DFT (PBE) predicts that a (100)-oriented WAs2 surface (C2/m) (7.9 Å thick layer) has a density of electronic states g(E) within roughly 0.2 eV on either side of the Fermi level of 0.638 states/eV per atom.

DFT-LDA gives a Pb-for-In substitution in InGaTe2 (P-6m2) (1 of 8 replaced) (remark: doubtful: the moment doesn't fit the electron count, so bands are partly filled on this k-mesh) a net spin magnetic moment per cell of 0.551 Bohr magnetons and a largest single-site spin moment (m_max) of 0.149 Bohr magnetons.

DFT (PBEsol) predicts that Fe8SeSTe6 (Amm2) has a net magnetization of 0.91 μB/atom.

r2SCAN meta-GGA gives the (001) surface of MgO (Fm-3m) (8.4 Å film) an E_surf of 1.10 J/m². Experimentally, it has a surface energy of 1.2 J/m² ((001) face, extrapolated to 0 K, cleavage or contact angle).